Computed values

Compound & Symmetry & Functional & Remark & Result \\
\hline
Rb₂HPO₄ & P2₁ & r2SCAN & - & distance between the nearest hydrogen and oxygen atoms 1.00 Å; distance between the nearest phosphorus and oxygen atoms 1.51 Å; distance between the nearest rubidium and oxygen atoms 2.76 Å \\
TbRuAsO & P4/nmm & r2SCAN & - & volume-normalised absorption cross-section of a small spherical particle in water over 400–700 nm 13 μm²/μm³; volume-normalised absorption cross-section of a small spherical particle in water over 700–1350 nm 3.7 μm²/μm³ \\
NaBa₄Sb₃O & I4/mcm & r²SCAN+rVV10 & - & Ba 5p orbital occupancy per atom 5.9; occupied Ba 5p band center relative to the valence band maximum -13.29 eV; Sb 5s orbital occupancy per atom 1.8; occupied Sb 5s band center relative to the valence band maximum -8.26 eV; Sb 5p orbital occupancy per atom 4.5; occupied Sb 5p band center relative to the valence band maximum -1.39 eV \\
Zr₂Ta₂Ru & I4/mmm & r2SCAN & - & D(EF) 0.97 per eV per atom \\
Y₂GeSi & P2₁/m & r2SCAN & - & volume-normalised absorption cross-section of a small spherical particle in water over 400–700 nm 12 μm²/μm³; volume-normalised absorption cross-section of a small spherical particle in water over 700–1350 nm 7.5 μm²/μm³ \\
InGaS3 & P1 & r²SCAN+rVV10 & - & average partial charge on indium by Bader partitioning 1.40 e; average partial charge on gallium by Bader partitioning 1.31 e; average partial charge on sulfur by Bader partitioning -0.90 e \\
K₄Pu₃SbTe₈ & R3̄m & r²SCAN+rVV10 & - & formation energy from the elements -1.2 eV per atom \\
Cs₃PaSe₄ & Cmmm & HSE06 & - & calculated band gap 2.2 eV \\
NaAm(CO3)2 & Pmc21 & r2SCAN & - & largest local spin moment inside an integration sphere 5.60 μ_B; stabilization energy of the best altermagnetic state over the best competing magnetic state -0.7 meV per magnetic atom \\
BaCu₂F₈ & I4̄ & r2SCAN & - & K0 29 GPa \\
KTlBe₂Cl₆ & C2/c & r²SCAN+rVV10 & - & formation energy from the elements -1.7 eV per atom \\
Ba₃ZnB₅O₁₀(PO₄) & Pmn2₁ & r2SCAN & - & calculated dE_g^dir/d ln V -5.49 eV; bulk modulus of elasticity 80.3 GPa \\
Rb2CoCrS4 & Fddd & r²SCAN+rVV10 & - & μ_Co 2.13 μ_B; μ_Cr -1.64 μ_B; μ_S 0.11 μ_B \\
AlTeI & C2/m & HSE06 & - & calculated band gap 2.4 eV \\
Sr₃Mg₂Pd₄ & C2/m & r2SCAN & - & Vzz at the Mg nucleus 2.15 ×10²¹ V/m²; EFG asymmetry parameter η at the Mg site 0.60; abs(CQ) for Mg 10.4 MHz; highest zero-field quadrupole resonance frequency of the Mg nuclei 2.93 MHz \\
S & Cc & r²SCAN+rVV10 & - & electron mass in a direction 18° away from the perpendicular to the b–c plane 0.77 m0; electron m* at 18° relative to the c axis 1.4 m0; conduction-band effective mass along b 14 m0 \\
LaHfB₄ & P6/mmm & r2SCAN & metallic, and in good metals electrons carry most of the heat & ratio of bulk to shear moduli (K/G) 1.02; P-wave velocity VP 6.98 km/s; transverse sound velocity 4.54 km/s; average elastic wave velocity vm 4.98 km/s; Debye temperature θD 653 K; κ_min 1.7 W m-1 K-1 \\
Ag₃S₂ & Fdd2 & r2SCAN & - & average partial charge on silver by Bader partitioning 0.43 e; average partial charge on sulfur by Bader partitioning -0.64 e \\
CsPBr₃ & P1̄ & r²SCAN+rVV10 shifted to the HSE06 gap & - & refractive index in the long-wavelength limit 1.99; ε∞ 3.96; index of refraction at 589 nm 2.10; optical birefringence (λ → ∞) 0.330; Δn(589 nm) 0.446; direct absorption edge (α = 1 μm⁻¹) 2.65 eV \\
Na₂LiAlH₆ & R3̄ & r2SCAN & - & atomic volume 10 Å^3/atom \\
Zn₇In & Fm3̄m & r2SCAN & - & imaginary part of the dielectric constant due to interband transitions at 3 eV 10; imaginary part of the dielectric constant due to interband transitions at 5 eV 1.2 \\
Hf6VIr5 & Cmmm & r2SCAN & - & total DOS at the Fermi energy calculated with SOC 0.61 per eV per atom; atomization energy per atom with SOC 6.92 eV per atom \\
BaFeCr₂O₈ & C2/m & r²SCAN+U & - & energy above the ground-state hull 56 meV atom⁻¹; D_calc 3.87 g/cm^3 \\
Ca4AuSn8 & Pmm2 & r2SCAN & - & total DOS at the Fermi energy calculated with SOC 0.45 per eV per atom \\